Calculated properties

the gas-phase dissociative ionization e⁻ + Ta(NtBu)(OH) → Ta(OH) + NtBu⁺ (rearranged) + 2 e⁻ was studied in CCSD(T)//ωB97X-D3(BJ) (remark: not checked against measurements; spin-contaminated), where its thermochemical threshold energy at 0 K equals 12.39 eV. e⁻ + MoF5(bis(trimethylsilyl)amide) → MoF5 + rearranged bis(trimethylsilyl)amide⁺ + 2 e⁻ in the gas phase (hmds: bis(trimethylsilyl)amido) was studied in ωB97M-V//ωB97X-D3(BJ) (remark: not checked against measurements), where its thermochemical threshold energy at 0 K equals 7.88 eV. the gas-phase dissociative electron attachment e⁻ + VH(vinyl)3 → V(vinyl)3 + H⁻ was studied in PBE0-D3(BJ)//ωB97X-D3(BJ) (remark: not checked against measurements), where its thermochemical threshold energy at 0 K equals 1.27 eV. Within ωB97M-V//ωB97X-D3(BJ), the gas-phase dissociative electron attachment e⁻ + LaH(NMe2)2 → La(NMe2)2 + H⁻ (remark: not checked against measurements) is found to have a thermochemical threshold energy at 0 K of 2.25 eV.